First-principles data

At the PBE0-D3(BJ)//ωB97X-D3(BJ) level, the product complex of the gas-phase abstraction Ru(acac)3 + OH → Ru(CH3C(O)CHC(CH2)O)(acac)2 + H2O (triplet; acac: acetylacetonate) (remark: not checked against measurements) shows a relative enthalpy ΔH at 298 K (isolated reactants taken as zero) of -137.5 kJ mol⁻¹.
According to PBE0-D3(BJ)//ωB97X-D3(BJ), the reactant complex of the gas-phase ligand exchange Rh(EtCp)(chd) + AlCl3 → Rh(chd)Cl + Al(EtCp)Cl2 (singlet; chd: 1,3-cyclohexadiene) (remark: not checked against measurements) has a relative enthalpy ΔH at 298 K (isolated reactants taken as zero) of -88.3 kJ mol⁻¹.
At the PW6B95-D3(BJ)//ωB97X-D3(BJ) level, the reactant complex (RC) of the protolysis Ga(CH₃)F₂(g) + HF(g) → GaF₃(g) + CH₄(g) (spin multiplicity 1) (remark: not checked against measurements) shows a relative enthalpy ΔH at 298 K (isolated reactants taken as zero) of -44.0 kJ mol⁻¹.
According to r2SCAN-D4//ωB97X-D3(BJ), the pre-reactive complex for gas-phase ligand exchange between SnHCl and AlH₃ to form SnH₂ and AlH₂Cl (spin multiplicity 1) (remark: not checked against measurements) has a relative enthalpy ΔH at 298 K (isolated reactants taken as zero) of -146.5 kJ mol⁻¹.
At the PW6B95-D3(BJ)//ωB97X-D3(BJ) level, a ligand-transfer intermediate in the gas-phase reaction TiHCl₃ + BH₃ → TiH₂Cl₂ + BH₂Cl (singlet state, old and new bonds both present) (remark: not checked against measurements) shows a relative enthalpy ΔH at 298 K (isolated reactants taken as zero) of -97.1 kJ mol⁻¹.
At the r2SCAN-D4//ωB97X-D3(BJ) level, an intermediate of the gas-phase ligand exchange WH(O)2Cl + BH3 → WH2(O)2 + BH2Cl (singlet, with both the old and the new bonds) (remark: not checked against measurements) shows a relative enthalpy ΔH at 298 K (isolated reactants taken as zero) of -81.5 kJ mol⁻¹.
According to ωB97M-V//ωB97X-D3(BJ), the reactant complex of the gas-phase ligand exchange WOF4 + SiH3N(CH3)2 → WO(N(CH3)2)F3 + SiH3F (spin multiplicity 1) (remark: not checked against measurements) has a relative enthalpy ΔH at 298 K (isolated reactants taken as zero) of -97.6 kJ mol⁻¹.
According to r2SCAN-D4//ωB97X-D3(BJ), the product complex of the gas-phase abstraction Ir(MeCp)(chd) + F → Ir(cyclo[C(CH2)CHCHCHCH])(chd) + HF (doublet; chd: 1,3-cyclohexadiene) (remark: not checked against measurements) has a relative enthalpy ΔH at 298 K (isolated reactants taken as zero) of -227.0 kJ mol⁻¹.
According to r2SCAN-D4//ωB97X-D3(BJ), the gas-phase reactant complex of Al(N(CH₃)₂)3 + CH₃SH -> Al(N(CH₃)₂)2(CH₃S) + HN(CH₃)₂ (protolysis) (spin multiplicity 1) (remark: not checked against measurements) has a relative enthalpy ΔH at 298 K (isolated reactants taken as zero) of -46.3 kJ mol⁻¹.
At the r2SCAN-D4//ωB97X-D3(BJ) level, the gas-phase adduct of SnCl₂ with SiH₂Cl₂ preceding the silylation step that forms Sn(SiHCl₂)Cl and HCl (spin multiplicity 1) (remark: not checked against measurements) shows a relative enthalpy ΔH at 298 K (isolated reactants taken as zero) of -26.0 kJ mol⁻¹.
At the r2SCAN-D4//ωB97X-D3(BJ) level, the pre-reactive complex for gas-phase ligand exchange between MoF₅ and SiH₂Cl₂ to form MoHF₄ and SiHCl₂F (in the doublet electronic state) (remark: not checked against measurements) shows a relative enthalpy ΔH at 298 K (isolated reactants taken as zero) of -32.0 kJ mol⁻¹.
At the PW6B95-D3(BJ)//ωB97X-D3(BJ) level, the reactant complex of the gas-phase ligand exchange Hf(N(CH3)2)4 + SiH2Cl2 → Hf(N(CH3)2)3Cl + SiH2ClN(CH3)2 (spin multiplicity 1) (remark: not checked against measurements) shows a relative enthalpy ΔH at 298 K (isolated reactants taken as zero) of -53.3 kJ mol⁻¹.